DFT results

Within r2SCAN meta-GGA, BiSbO3 (Pna21) is found to have a direction-averaged optical dielectric constant of 4.937 and a directionally averaged long-wavelength refractive index of 2.222.
tetragonal LaLuCu2O2Te2 (P4mm) was studied in PBEsol+U, where its direction-averaged optical dielectric constant equals 9.373 and its directionally averaged long-wavelength refractive index equals 3.062.
Within r2SCAN meta-GGA, orthorhombic Mg2SiTe2Se2 (Fmm2) is found to have a direction-averaged optical dielectric constant of 5.202 and a directionally averaged long-wavelength refractive index of 2.281.
double perovskite Ba2ScTaO6 (Fm-3m) was studied in AM05, where its direction-averaged optical dielectric constant equals 4.999, its directionally averaged long-wavelength refractive index equals 2.236 and its birefringence n∥ − n⊥ relative to the optic axis equals 0.000.
orthorhombic Al5PAs2Sb2 (Imm2) was studied in GGA-PBEsol (remark: doubtful), where its direction-averaged optical dielectric constant equals 10.48 and its directionally averaged long-wavelength refractive index equals 3.237.
monoclinic cadmium mercury zinc sulfide (CdHgZn2S4) (Cm) (+0.75% uniaxial strain along [010]) was studied in GGA-PBEsol (remark: doubtful), where its direction-averaged optical dielectric constant equals 7.025 and its directionally averaged long-wavelength refractive index equals 2.651.
Within r2SCAN meta-GGA, orthorhombic barium cadmium oxide (BaCd2O3) (Immm) (remark: doubtful) is found to have a direction-averaged optical dielectric constant of 4.843 and a directionally averaged long-wavelength refractive index of 2.201.
cubic zinc cadmium sulfide (Zn3CdS4) (P-43m) was studied in GGA-PBEsol, where its direction-averaged optical dielectric constant equals 6.188, its directionally averaged long-wavelength refractive index equals 2.488 and its birefringence n∥ − n⊥ relative to the optic axis equals 0.000.
monoclinic CsLiSnBr4Cl2 (C2) was studied in GGA-PBEsol, where its direction-averaged optical dielectric constant equals 3.047 and its directionally averaged long-wavelength refractive index equals 1.746.
Within GGA-PBEsol, triclinic Ag2GaBSSe3 (P1) (+2% biaxial strain in the (001) plane) (remark: doubtful) is found to have a direction-averaged optical dielectric constant of 9.174 and a directionally averaged long-wavelength refractive index of 3.029.
Within r2SCAN+D4, tetragonal AgMgZnGaS4 (I-4) is found to have a direction-averaged optical dielectric constant of 5.272, a directionally averaged long-wavelength refractive index of 2.296 and a birefringence n∥ − n⊥ relative to the optic axis of -0.033.
RbHS (P21/m) was studied in GGA-PBEsol, where its direction-averaged optical dielectric constant equals 2.914 and its directionally averaged long-wavelength refractive index equals 1.707.
Within GGA-PBEsol, tetragonal sodium gallium selenide (NaGaSe2) (I4/mcm) is found to have a direction-averaged optical dielectric constant of 6.985, a directionally averaged long-wavelength refractive index of 2.643 and a birefringence n∥ − n⊥ relative to the optic axis of 0.395.
ZnV2O6 (C2) was studied in EV93, where its direction-averaged optical dielectric constant equals 4.407 and its directionally averaged long-wavelength refractive index equals 2.099.
Within r2SCAN meta-GGA, cubic NaAg3SiSe4 (P-43m) (on the lattice of NaAg3TiSe4) (remark: doubtful) is found to have a direction-averaged optical dielectric constant of 5.191 and a directionally averaged long-wavelength refractive index of 2.278.
orthorhombic Rb2PdF2Cl2 (Pmm2) was studied in AM05, where its direction-averaged optical dielectric constant equals 2.584 and its directionally averaged long-wavelength refractive index equals 1.607.
Within GGA-PBEsol, Cd2HgZnS4 (P-4m2) (remark: doubtful) is found to have a direction-averaged optical dielectric constant of 7.468, an average lattice thermal conductivity at 300 K of 2.444 W/m·K, a κL perpendicular to c at 300 K of 2.936 W/m·K, a lattice contribution to the c-axis thermal conductivity at 300 K of 1.460 W/m·K, an isotopically pure lattice thermal conductivity κ_pure at 300 K, averaged over x, y and z of 2.503 W/m·K and a directionally averaged long-wavelength refractive index of 2.733.
Within GGA-PBEsol, monoclinic gold gallium selenide (AuGaSe2) (C2) (on the lattice of AuInSe2) (remark: doubtful) is found to have a direction-averaged optical dielectric constant of 14.93 and a directionally averaged long-wavelength refractive index of 3.863.
orthorhombic Ti2N2O (Cmc21) was studied in r2SCAN+D3(BJ), where its direction-averaged optical dielectric constant equals 5.517 and its directionally averaged long-wavelength refractive index equals 2.349.
orthorhombic Be2SiCN4 (I212121) was studied in GGA-PBEsol, where its direction-averaged optical dielectric constant equals 4.734 and its directionally averaged long-wavelength refractive index equals 2.176.
Within GGA-PBEsol, triclinic zinc mercury tungsten oxide (Zn3HgW2O8) (P1) is found to have a direction-averaged optical dielectric constant of 7.188 and a directionally averaged long-wavelength refractive index of 2.681.
monoclinic iridium tin selenide (IrSnSe) (P21/c) was studied in GGA-PBEsol (remark: doubtful), where its direction-averaged optical dielectric constant equals 21.01 and its directionally averaged long-wavelength refractive index equals 4.583.
Within r2SCAN+D3(BJ)-ATM, Fr2CsHF2 (C2/m) is found to have a direction-averaged optical dielectric constant of 2.601 and a directionally averaged long-wavelength refractive index of 1.613.
Within GGA-PBEsol, monoclinic Mg2SnPbS2Se2 (Cm) (+1% uniaxial strain along [001]) (remark: doubtful) is found to have a direction-averaged optical dielectric constant of 10.87 and a directionally averaged long-wavelength refractive index of 3.296.
tetragonal Sr4Sb2O (I4mm) (on the lattice of Sr4Bi2O) was studied in GGA-PBEsol (remark: doubtful), where its direction-averaged optical dielectric constant equals 8.588 and its directionally averaged long-wavelength refractive index equals 2.931.
monoclinic Zn2TeSe (Cm) (+2.4% biaxial strain in the (001) plane, other dimensions held) was studied in GGA-PBEsol (remark: doubtful), where its direction-averaged optical dielectric constant equals 6.955 and its directionally averaged long-wavelength refractive index equals 2.637.
orthorhombic calcium magnesium tin oxide (CaMgSn2O6) (Imm2) was studied in r2SCAN meta-GGA, where its direction-averaged optical dielectric constant equals 3.862 and its directionally averaged long-wavelength refractive index equals 1.965.
triclinic SrAs2Se2S2 (P1) was studied in GGA-PBEsol (remark: doubtful), where its direction-averaged optical dielectric constant equals 8.881 and its directionally averaged long-wavelength refractive index equals 2.980.
monoclinic YScInGaN4 (Pm) was studied in r2SCAN meta-GGA, where its direction-averaged optical dielectric constant equals 6.427 and its directionally averaged long-wavelength refractive index equals 2.535.
Within GGA-PBEsol, monoclinic strontium calcium magnesium selenide (SrCa3Mg2Se6) (C2) is found to have a direction-averaged optical dielectric constant of 6.110 and a directionally averaged long-wavelength refractive index of 2.472.
Rb2Na4Ag2S3O (Pm) was studied in GGA-PBEsol (remark: doubtful: it relaxed to a cell whose proportions differ from the given one's by over 8%), where its direction-averaged optical dielectric constant equals 3.685 and its directionally averaged long-wavelength refractive index equals 1.920.
Within r2SCAN+D3(BJ)-ATM, K2RbBiF6 (R3) (+1% biaxial strain in the (11-20) plane) is found to have a direction-averaged optical dielectric constant of 2.101 and a directionally averaged long-wavelength refractive index of 1.450.